First-principles data

Crystal  Case  Theory  Remark  Net Al growth per cycle (400 °C) [atoms/nm²]  Net Sc growth per cycle (400 °C) [atoms/nm²]
thermal ALD of Al3Sc on Al/Sc-terminated Al3Sc(111) from ScCp3, then AlCl3, then H2  doses: 10 Pa for 2 s then 100 Pa for 10 s then 100 Pa for 10 s, with 5 s purges  a mean-field microkinetic model on optB88-vdW//rev-vdW-DF2 (worse than guessing on published processes)  this model missed its lab check; the precursor already loosens a ligand as it lands; the model has no sink for the precursor's carbon, so any that stays limits growth; saturation is unsure, as dense layers rebuild the surface; etching, with solid C favoured; that may be false, as this functional puts deposition too far uphill; the amount may depend on the film's assumed reach  -11  -3.8